First-principles data

With r2SCAN, we obtain for ZrCuGe (space group Pnma) an energy of formation of -0.64 eV/atom.